DFT results

r2SCAN+D3(BJ) gives Zr$_{3}$S$_{2}$Se$_{2}$Te$_{2}$ (P3m1, trigonal) (21% unlike-species pairs, P3m1 ordering) (remark: doubtful: a label or description may not fit the structure that was computed) a configurational energy relative to the ordered P3m1 structure containing 16% unlike pairs of -47.15 meV atom⁻¹.